We ran r2SCAN+rVV10 on cubic perovskite Cl3RbSr(1 1 0) surface (remark: perhaps lowered by a distortion) and found that its surface energy γ is 0.23 J m-2.

When ThZn3 (P63/mmc) is calculated with r2SCAN, the ρ$_{calc}$ is 8.94 g/cc, the energy of cohesion is 2.87 eV atom⁻¹ and the density of states at the Fermi level is 0.561 per eV per atom.

We ran r2SCAN on trigonal YCu$_{2}$P$_{2}$ (P$\bar{3}$m1) and found that its ρ$_{calc}$ is 5.49 g/cc, its energy relative to the most stable decomposition products is -7 meV/atom, its energy of cohesion is 4.57 eV atom⁻¹ and its density of states at the Fermi level is 0.46 per eV per atom.

We ran r2SCAN on hexagonal Mn3Ge (P63/mmc) and found that its magnetic moment enhancement for a volume increase of 1% is 1.19 %.

When FeSiB (Pnnm) is calculated with r2SCAN, the magnetic moment per atom is 0.00 Bohr magnetons per atom.

When monoclinic La$_{3}$Mn$_{2}$S$_{6}$Br (P2$_{1}$) is calculated with r2SCAN, the magnetic moment per atom is 0.00 Bohr magnetons per atom.

When monoclinic LiLaO$_{2}$ (P2$_{1}$/c) is calculated with r2SCAN, the modulus of rigidity is 53 GPa and the Young's modulus of elasticity is 136 GPa.

We ran r2SCAN+U on UMoO5 (Pcca) and found that its calculated minimum direct band gap is 1.26 eV.

We ran r2SCAN on a (10$\bar{1}$1) slab of trigonal K$_{2}$In$_{7}$ (P$\bar{3}$m1) and found that its workfunction is 3.71 eV.

When orthorhombic Na$_{2}$NiO$_{2}$ (Cmc2$_{1}$) is calculated with r2SCAN+U, the magnetic moment per atom is 0.00 Bohr magnetons per atom.

When orthorhombic CaCo$_{2}$Ni$_{3}$ (Cmmm) is calculated with r2SCAN, the bulk modulus B is 130 GPa.

We ran r2SCAN on triclinic indium orthovanadate (InVO$_{4}$) (P$\bar{1}$) and found that its ρ$_{calc}$ is 5.61 g/cc and its energy of cohesion is 5.30 eV atom⁻¹. As measured, InVO4 (phase not stated) has a density of 4.61 g/cm³ (crystalline phase).

When Fe9Co7 (Pm-3m) is calculated with derived from the RPA on formation and cohesion (on r2SCAN's orbitals), the −ΔH$_{f}$ per unit mass (RPA) is 0.176 kJ/g.

We ran r2SCAN on tetragonal LaFeSi (P4/nmm) (spin-restricted) and found that its modulus of rigidity is 36.6 GPa and its Young's modulus of elasticity is 90.2 GPa.

We ran r2SCAN+rVV10 on hexagonal LaPd$_{2}$In (P6$_{3}$/mmc) and found that its magnetic moment per atom is 0.00 Bohr magnetons per atom.

We ran r2SCAN on Fe3B2 (P4/mbm) and found that its modulus of rigidity is 159 GPa and its Young's modulus of elasticity is 388 GPa.

We ran r2SCAN on orthorhombic LaCu (Pnma) and found that its magnetic moment per atom is 0.00 Bohr magnetons per atom.

When tetragonal ThMo$_{2}$Si$_{2}$C (P4/mmm) is calculated with r2SCAN, the ρ$_{calc}$ is 8.51 g/cc, the energy relative to the most stable decomposition products is -49 meV/atom, the energy of cohesion is 6.24 eV atom⁻¹ and the density of states at the Fermi level is 0.41 per eV per atom.

We ran r2SCAN on the (20-21) surface of TiWP2 (P-3m1) and found that its workfunction is 3.96 eV.

We ran r2SCAN on monoclinic Fe$_{13}$Co$_{2}$ (C2/m) and found that its formation energy from the elements is -0.07 eV atom⁻¹.

When hexagonal SmHI$_{2}$ (P6$_{3}$/mmc) is calculated with HSE06 (remark: 4f levels left out), the calculated energy gap is 3.60 eV.

When triclinic YMo$_{16}$O$_{44}$ (P1) is calculated with r2SCAN+U, the maximum local magnetic moment is 1.34 μB and the μ$_{0M}$ is 0.01 T.

When monoclinic Ba$_{6}$Y$_{2}$In$_{4}$O$_{15}$ (P2/c) is calculated with r2SCAN, the magnetic moment per atom is 0.00 Bohr magnetons per atom.

When orthorhombic ZrRuZn$_{4}$ (Cmcm) is calculated with r2SCAN, the magnetic moment per atom is 0.00 Bohr magnetons per atom.

We ran r2SCAN on CoNi4Be (P4/mmm) and found that its bulk modulus B is 215 GPa.

When rhombohedral La$_{3}$YO$_{6}$ (R$\bar{3}$) is calculated with HSE06, the modulus of elasticity (HSE06) is 130 GPa, the HSE06 shear modulus G is 49 GPa and the volumetric elastic modulus is 126 GPa.

We ran r2SCAN on LiSrCaGe3 (Fmmm) and found that its modulus of rigidity is 34 GPa and its Young's modulus of elasticity is 82 GPa.

We ran r2SCAN+rVV10 on hexagonal SrAgP (P6$_{3}$/mmc) and found that its ρ$_{calc}$ is 5.46 g/cc, its energy relative to the most stable decomposition products is -53 meV/atom and its energy of cohesion is 3.78 eV atom⁻¹.

We ran r2SCAN on a (001) slab of tetragonal LiY$_{2}$TlO (P4/mmm) and found that its surface energy γ is 1.24 J m-2.

We ran r2SCAN on a (11$\bar{2}$1) slab of CaCu5-type lanthanum pentanickel and found that its surface energy γ is 1.81 J m-2.

We ran HSE06 on cubic pyrochlore calcium pyrotantalate and found that its calculated energy gap is 3.79 eV.

We ran derived from the RPA on the volume (on r2SCAN's orbitals) on monoclinic Th$_{4}$Ge$_{3}$N$_{2}$ (C2/m) and found that its thorium mass per unit volume (RPA) is 7.25 g/cc.